DFT results

According to r²SCAN, MgPd7As2 (I4/mmm) has a shear modulus of elasticity of 46 GPa and an E of 126 GPa.

At the HSE06+D3 level, MgHgTe2 (R3m) shows a net magnetization of 0.00 μB per atom.